{"formula": "Ga3In2NaO6", "case": "freestanding sheet", "xc": "PBE", "remark": "doubtful: the cell and its end members may not have kept one structure", "E_mix (reference: InGaO2 and NaGaO2 sheets of the same type) [meV atom⁻¹]": -66.90}